DFT results

Crystal & Symmetry & System & Theory & Remark & Energy of formation [eV] \\
\hline
HgZn2Sn3P6 & P-4m2 & neutral Sn vacancy (site 2 of 2), 24-atom cell, from the pure elements & PBE & - & 4.29 \\
GaY3N4 & P3m1 & neutral missing nitrogen atom (site 2 of 4), 32-atom cell, μi = μi(pure element) & PBE & - & 2.25 \\
Mg2SiO4 & Fd-3m & neutral Mg vacancy, 56-atom cell, from the pure elements & PBE & - & 7.90 \\
InGaSSe & P-6m2 & neutral missing selenium atom, 32-atom cell, μi = μi(pure element) & PBEsol+D3(BJ) & doubtful: it includes the strain energy of another functional's geometry & 1.93 \\
GaAs & I-4m2 & neutral As interstitial, under -3% of biaxial strain in the (001) plane, 32-atom cell, As-rich & MACE-MPA-0 (machine-learned potential) & - & 3.05 \\
Ba2ZrTiO6 & Pmm2 & neutral Zr-on-Ti antisite, 40-atom cell, from the pure elements & PBEsol & - & -0.75 \\
TiPtSe4 & P-3m1 & neutral missing selenium atom (site 2 of 4), 36-atom cell, μi = μi(pure element) & PBE & doubtful: it includes the strain energy of another functional's geometry & 1.35 \\
InAl5N6 & P3m1 & neutral aluminum antisite on the indium site, 48-atom cell, μi = μi(pure element) & PET-OMat-S+D3(BJ) (machine-learned potential) & - & -3.80 \\